According to HSE06 hybrid DFT, a (100)-oriented surface of YTaO4 [Pmn21, #31] (film thickness 3.5 Å) has a surface energy γ of 0.68 J/m2.
According to r2SCAN meta-GGA, Si_Al in Ti3ZnAl2 [P4/mmm, #123] (substituted fraction x = 1/18) has a substitution energy of -0.31 eV.
At the TM level, a (001)-oriented surface of UAsS [P4/nmm, #129] (film thickness 7.9 Å) shows a density of states within about 0.2 eV of the Fermi energy of 0.992 states/eV per atom, a spin polarization ratio near the Fermi energy of 80.02 % and a highest spin moment of any atom of 2.356 μ_B.
At the PET-OMat-S (machine-learned potential) level, L12 Fe3Ni [Pm-3m] shows an atomic volume of 10.4 Å³ per atom.
At the HSE06 hybrid DFT level, Li substituting for Mg in BaMgAg [Pnma] (1 in 8) shows a density of states within about 0.4 eV of the Fermi energy of 0.595 states/eV per atom.
According to HSE06 hybrid DFT, Hf_Sb in Ag3SbTe4 [Pmn21, #31] (substituted fraction x = 1/4) has a calculated maximum bandgap in the neighbourhood of the Fermi energy of 1.000 eV and a calculated HOMO-LUMO energy gap ΔEHL of 0.000 eV.
At the DFT-LDA level, a neutral Te-on-S antisite (site 3 of 3) in Cd3Hg3S5Te [Cm] (36-atom cell) shows a calculated HOMO-LUMO energy gap ΔEHL of 0.031 eV.
According to TPSSh, V_S^{×} (site 3 of 6) in Sn2WMo2S10 [P1, #1] (supercell size: 30 atoms) (remark: doubtful) has a calculated maximum bandgap in the neighbourhood of the Fermi energy of 0.441 eV and a calculated HOMO-LUMO energy gap ΔEHL of 0.441 eV.